Compound & Space group & Theory & Average volume per atom [Å³/atom] \\
\hline
Hf3Ga2 & P4/mbm & mBEEF & 18.8 \\
Cd$_{6}$S$_{2}$SeTe$_{3}$ & P3m1 & r²SCAN & 30.8 \\